crystal; space group; case; theory; remark; result
gaseous GeFCl; -; name: chlorofluorogermylene; binary-encounter-Bethe (BEB) theory on G0W0 levels//ωB97X-D3(BJ); not checked against measurements; "12 eV total electron ionisation (EI) cross-section 0.106 Å²; 15 eV total electron ionisation (EI) cross-section 0.986 Å²; 20 eV total electron ionisation (EI) cross-section 2.76 Å²; 30 eV total electron ionisation (EI) cross-section 5.23 Å²; 50 eV total electron ionisation (EI) cross-section 7.23 Å²; 70 eV total electron ionisation (EI) cross-section 7.67 Å²"
MgZnO2 (Pmc2₁) with 12.5% Ge substitution for Zn (2.6×10²¹ cm⁻³); -; ordered alloy, periodic array of neutral dopants, at the undoped r2SCAN lattice, third-lowest competing form, site symmetry m; r²SCAN; not checked against measurements; "energy relative to the preferred form with site symmetry m 0.47 eV; mean NN distance d_NN of Ge 2.111 Å; d_min(Ge–NN) 2.046 Å; longest Ge nearest-neighbor bond length 2.172 Å; off-centre displacement of germanium 0.07 Å"
H in place of one Ni atom 4.0 Å below the ferromagnetic Ni(111) surface; -; H sits at the side of the vacancy, whose formation is included; BEEF-vdW on rescaled rev-vdW-DF2 geometries; the same calculation in rev-vdW-DF2 missed its lab check on pure metals; E_f(H_Ni) with μ_H = ½ E(H2, g) and μ_Ni from ferromagnetic bulk Ni 1.53 eV
isolated In adatom at a close-packed step edge of Ag(100); -; -; GGA-PBEsol; -; ΔE(terrace → step foot) -0.312 eV
Si–H bond-breaking reaction of the model silicon cluster SiH(SiH3)(OH)-H with HF2⁻ in water; -; explicit solvation by 3 further H2O, 1 mol dm⁻³ etchant, by an associative mechanism; ωB97M-V/C-PCM//B3LYP-D4; "this method missed its lab check; the change with temperature is unreliable"; lg(k/s⁻¹) per bond from Eyring theory at 80 °C and c(etchant) = 1 mol/L 2.8
Hf2Si2O5N2 glass; -; reaction Si-O + NH3 → Si-NH2 + H-O of one molecule with one Si-O bond, for cleavage of one typical 1.59 Å bond between the Si under attack (bound to 4 O) and the departing O (bound to 1 Si and 1 Hf, bond angle 129°); transition-state theory on r2SCAN+rVV10; "not checked against measurements; a learned potential made the glass; other bonds change too; the highest of 2 saddles; includes the molecule's move from another atom, where it may react more easily; a higher saddle may lie on the way; no tunnelling or back reaction"; "log10 prefactor (s⁻¹, incl. ZPE term, 25 °C) 15.7; log10 prefactor (s⁻¹, incl. ZPE term, 400 °C) 14.4; log10 prefactor (s⁻¹, incl. ZPE term, 900 °C) 14.1"
WO3; P21/c; Ce on W's site, with the pure elements as reservoirs; rev-vdW-DF2 with HSE06 band edges; not checked against measurements; "formation energy for E_F in the middle of the band gap 1.02 eV; stable charge state q at midgap E_F -2 e"
surface reaction CCCHCHO_ads → CHCHCC_ads + O_ads on single-crystal Ir(100); -; -; rev-vdW-DF2; not checked against measurements; ΔE_r (each adsorbed species calculated separately) -0.26 eV